First-principles data

[DFT (PBE)] ordered Si0.5Ge2.5N4 (space group Pm), under uniaxial strain of +2.4% in the [010] direction: volume = 12.5 Å³ per atom
[PBE+D3] ordered Mg0.5Zn0.5Te (space group P3m1), +2.4% biaxial (0001) strain at constant perpendicular cell length: mean electron mass = 0.12 electron masses
[DFT (PBE)] Fe3Ir2Co3Ga2 (space group P4mm): density = 11.43 g/cm³, mean distance to the nearest neighbour = 2.514 Å, lattice constant a = 2.929 Å, lattice constant c = 14.71 Å, mean distance from the Ir site to its 14 nearest neighbours = 2.774 Å
[PET-OMat-S (machine-learned potential)] Ga6TeSe2S3, ultrathin sheet, +1.6% uniaxial strain along the shortest lattice vector, other dimensions fixed: energy relative to the unstrained cell = 1.698 meV/atom, uniaxial stress, positive in tension = 1.064 N/m
[DFT (PBE)] ordered Mo0.5W0.5O3 (space group P4mm), (001) biaxial strain, ε = -1.6%: strain normal to the (001) plane = 2.720 %
[DFT (PBE)] Ba2HfMnO6 (space group P4/mmm) (remark: not the ground state): density of states at the Fermi level = 0.124 states/eV per atom, spin polarisation near the Fermi level = 99.99 %, largest spin moment on one atom = 2.465 μB
[DFT (PBEsol)] CoZn (space group P-6m2), (0001) biaxial strain, ε = +0.75%: calculated band gap = 0.00 eV
[DFT (PBE)] Cu2AlSb (space group Pmn2_1): density = 6.759 g/cm³, mean distance to the nearest neighbour = 2.559 Å, lattice constant a = 4.106 Å, lattice constant b = 6.537 Å, lattice constant c = 5.050 Å, mean distance from the Cu site to its first shell of neighbours = 2.755 Å
[DFT (PBE)] ordered In0.5Sc0.5N (space group P3m1), ordering with P3m1 symmetry, 38% of pairs unlike (remark: doubtful: it includes the strain energy of another functional's geometry): energy relative to the P3m1 order with 25% unlike pairs = 4.110 meV/atom
[TPSS] Mg2Sc (space group P6_3/mmc) (remark: doubtful: it includes the strain energy of another functional's geometry): energy of formation = 0.03 eV per atom
[DFT (r2SCAN)] H2CdO2, ultrathin sheet (remark: without LO-TO splitting): top optical phonon = 3859 cm⁻¹
[r2SCAN+D4] Al3BP4 (space group P-43m): volume = 18.0 Å³ per atom